Computed values

| formula | method | dimerisation energy per dimer, negative if bound [eV] |
|---|---|---|
| gaseous InF2Cl | r2SCAN+rVV10 | -2.18 |